When O-doped wurtzite AlN with O on 6.25% of anion sites and charge-compensating vacancies on 2.08% of cation sites ((0001) film at 0% biaxial strain, Al47N45O3 cell, uniform polarization reversal through the layered hexagonal structure) is calculated with DFT-LDA, the spontaneous polarization (half the charge switched along c) is 131.7 μC/cm².